Compound & Symmetry & Theory & Remark & Result \\
\hline
YAgCuIn & F-43m & PET-OMat-S (machine-learned potential) & - & shear modulus (Hill average) 26.83 GPa; Young's modulus (Hill average) 72.12 GPa; elastic constant C11 99.16 GPa; elastic constant C12 65.86 GPa; elastic constant C44 36.95 GPa; Poisson's ratio (Hill average) 0.344 \\
Cr16CoNi & C2/m & MEAM (force field) & - & shear modulus (Hill average) 113.0 GPa; Young's modulus (Hill average) 282.9 GPa; highest zone-centre vibration of the computed cell 306.7 cm⁻¹; energy of mixing from Cr8Co and Cr8Ni in the I4/mmm structure -6.417 meV/atom; Poisson's ratio (Hill average) 0.252; longitudinal speed of sound in a polycrystal 6.769 km/s \\
Rb2KNaCu2As2 & Pm & PET-OMat-S (machine-learned potential) & - & shear modulus (Hill average) 7.46 GPa; Young's modulus (Hill average) 19.54 GPa; highest zone-centre vibration of the computed cell 266.0 cm⁻¹; energy of mixing from RbKCuAs and RbNaCuAs in the Ama2 structure -2.673 meV/atom; Poisson's ratio (Hill average) 0.311; longitudinal speed of sound in a polycrystal 2.727 km/s \\
ScNbB3 & Cmcm & PET-MAD-S 1.6 (machine-learned potential) & - & shear modulus (Hill average) 179.3 GPa; Young's modulus (Hill average) 411.7 GPa; Poisson's ratio (Hill average) 0.148; longitudinal speed of sound in a polycrystal 9.016 km/s; transverse speed of sound in a polycrystal 5.795 km/s; elastic Debye temperature 862.7 K \\
MnGaSn & I4/mmm & PET-OMat-S (machine-learned potential) & - & shear modulus (Hill average) 42.76 GPa; Young's modulus (Hill average) 103.0 GPa; elastic constant C11 95.49 GPa; elastic constant C12 50.12 GPa; elastic constant C13 19.71 GPa; elastic constant C33 155.5 GPa \\
YSc3Al2N6 & Cm & PBEsol & - & shear modulus (Hill average) 135.0 GPa; Young's modulus (Hill average) 332.6 GPa; energy of mixing from Sc2AlN3 and Y2AlN3 in the C2/m structure 27.50 meV/atom; Poisson's ratio (Hill average) 0.232; longitudinal speed of sound in a polycrystal 9.136 km/s; transverse speed of sound in a polycrystal 5.397 km/s \\
VB3 & R-3m & PET-MAD-S 1.6 (machine-learned potential) & - & shear modulus (Hill average) 194.1 GPa; Young's modulus (Hill average) 460.9 GPa; elastic constant C11 526.5 GPa; elastic constant C12 98.59 GPa; elastic constant C13 84.90 GPa; elastic constant C33 627.3 GPa \\
Ag2HgSiS4 & Pmn21 & PET-OMat-S (machine-learned potential) & - & shear modulus (Hill average) 16.96 GPa; Young's modulus (Hill average) 45.99 GPa; highest zone-centre vibration of the computed cell 489.8 cm⁻¹; Poisson's ratio (Hill average) 0.356; longitudinal speed of sound in a polycrystal 3.826 km/s; transverse speed of sound in a polycrystal 1.811 km/s \\
CoPd2Al3 & P4/mmm & PET-OMat-S (machine-learned potential) & - & shear modulus (Hill average) 55.83 GPa; Young's modulus (Hill average) 149.3 GPa; elastic constant C11 195.4 GPa; elastic constant C12 122.7 GPa; elastic constant C13 138.4 GPa; elastic constant C33 188.6 GPa \\
CsRbAg6Te2S2 & Cm & MACE-MPA-0 (machine-learned potential) & - & shear modulus (Hill average) 6.28 GPa; Young's modulus (Hill average) 16.13 GPa; highest zone-centre vibration of the computed cell 316.8 cm⁻¹; energy of mixing from CsRbAg6Te4 and CsRbAg6S4 in the C2/m structure 5.339 meV/atom; Poisson's ratio (Hill average) 0.284; longitudinal speed of sound in a polycrystal 2.127 km/s \\
Sn2Te3S & Fmm2 & r2SCAN+D3(BJ) & - & shear modulus (Hill average) 9.63 GPa; Young's modulus (Hill average) 25.49 GPa; energy of mixing from SnS2 and SnTe2 in the P42/nmc structure 20.49 meV/atom; Poisson's ratio (Hill average) 0.324 \\
MnCo2Sn & P4/mmm & MACE-MPA-0 (machine-learned potential) & - & shear modulus (Hill average) 81.91 GPa; Young's modulus (Hill average) 213.2 GPa; elastic constant C11 294.7 GPa; elastic constant C12 81.27 GPa; elastic constant C13 154.9 GPa; elastic constant C33 243.7 GPa \\
InGaSe2 & Pmma & PET-MAD-S 1.6+D3(BJ) (machine-learned potential) & - & shear modulus (Hill average) 15.38 GPa; Young's modulus (Hill average) 39.49 GPa; Poisson's ratio (Hill average) 0.284 \\
MgHfPtPd & F-43m & PET-OMat-S (machine-learned potential) & - & shear modulus (Hill average) 38.46 GPa; Young's modulus (Hill average) 105.8 GPa; elastic constant C11 171.9 GPa; elastic constant C12 126.8 GPa; elastic constant C44 55.03 GPa; Poisson's ratio (Hill average) 0.376 \\
Sr3RuO5 & Immm & SevenNet-0 (machine-learned potential) & - & shear modulus (Hill average) 36.55 GPa; Young's modulus (Hill average) 99.45 GPa; highest zone-centre vibration of the computed cell 605.4 cm⁻¹; Poisson's ratio (Hill average) 0.361; longitudinal speed of sound in a polycrystal 5.547 km/s; transverse speed of sound in a polycrystal 2.590 km/s \\
Zr2Co3Si4 & Cmce & PET-OMat-S (machine-learned potential) & doubtful: the cell is unstable against strain in DFT & shear modulus (Hill average) 93.75 GPa; Young's modulus (Hill average) 239.5 GPa; Poisson's ratio (Hill average) 0.277; longitudinal speed of sound in a polycrystal 6.875 km/s; transverse speed of sound in a polycrystal 3.817 km/s; elastic Debye temperature 531.3 K \\
BaCuBiTe3 & P21/m & PET-OMat-S+D3(BJ) (machine-learned potential) & - & shear modulus (Hill average) 18.92 GPa; Young's modulus (Hill average) 47.42 GPa; Poisson's ratio (Hill average) 0.253; longitudinal speed of sound in a polycrystal 2.912 km/s; transverse speed of sound in a polycrystal 1.674 km/s; elastic Debye temperature 173.5 K \\
Zr4CoNi & Cmme & MACE-MPA-0 (machine-learned potential) & - & shear modulus (Hill average) 28.43 GPa; Young's modulus (Hill average) 79.11 GPa; highest zone-centre vibration of the computed cell 189.1 cm⁻¹; Poisson's ratio (Hill average) 0.392; longitudinal speed of sound in a polycrystal 4.712 km/s; transverse speed of sound in a polycrystal 1.989 km/s \\
CoPd2Ni5 & Immm & PET-OMat-S (machine-learned potential) & - & shear modulus (Hill average) 53.14 GPa; Young's modulus (Hill average) 145.4 GPa; Poisson's ratio (Hill average) 0.368; longitudinal speed of sound in a polycrystal 5.136 km/s; transverse speed of sound in a polycrystal 2.346 km/s; elastic Debye temperature 342.4 K \\
VWCr2 & Fm-3m & MACE-MPA-0 (machine-learned potential) & - & shear modulus (Hill average) 101.4 GPa; Young's modulus (Hill average) 275.2 GPa; elastic constant C11 539.8 GPa; elastic constant C12 210.9 GPa; elastic constant C44 72.58 GPa; Poisson's ratio (Hill average) 0.357 \\
MgZr3Co2 & P4/mmm & PET-OMat-S (machine-learned potential) & - & shear modulus (Hill average) 25.67 GPa; Young's modulus (Hill average) 69.95 GPa; elastic constant C11 131.6 GPa; elastic constant C12 82.49 GPa; elastic constant C13 65.14 GPa; elastic constant C33 95.24 GPa \\
Mo6Ag & Fmmm & PET-OMAD-S (machine-learned potential) & - & shear modulus (Hill average) 48.32 GPa; Young's modulus (Hill average) 135.4 GPa; Poisson's ratio (Hill average) 0.402; longitudinal speed of sound in a polycrystal 5.299 km/s; transverse speed of sound in a polycrystal 2.149 km/s; elastic Debye temperature 290.6 K \\
Ca2Zn3Al & Cm & MACE-MPA-0 (machine-learned potential) & - & shear modulus (Hill average) 24.70 GPa; Young's modulus (Hill average) 62.52 GPa; Poisson's ratio (Hill average) 0.265; longitudinal speed of sound in a polycrystal 4.462 km/s; transverse speed of sound in a polycrystal 2.522 km/s; elastic Debye temperature 299.8 K \\
RhPd2In6 & P-3m1 & PET-MAD-S 1.6 (machine-learned potential) & - & shear modulus (Hill average) 19.24 GPa; Young's modulus (Hill average) 53.81 GPa; elastic constant C11 114.5 GPa; elastic constant C12 75.20 GPa; elastic constant C13 75.92 GPa; elastic constant C33 112.5 GPa \\